First-principles data

formula & symmetry & case & method & remark & result \\
\hline
alpha-alumina & - & C-for-Al substitution next to an Al vacancy & HSE06 & C_Al–v_Al(-5) may not be converged; the host may rearrange around C_Al–v_Al(-7); C_Al–v_Al(-7) may not be converged & (-5/-7) level relative to the valence band maximum 7.10 eV; (-5/-7) level's depth below the conduction band minimum 1.00 eV \\
Sr3ScCrO6 & R-3c & (11-20) surface, ending in 2 Sr over 2 O & r²SCAN+U & - & outward shift δz of outer Sr atoms with respect to mid-slab -0.20 angstrom \\